## Co₄LuY₃ in Cm
MS-B86bl results
remark: doubtful: it includes the strain energy of another functional's geometry
formation enthalpy: -0.12 eV per atom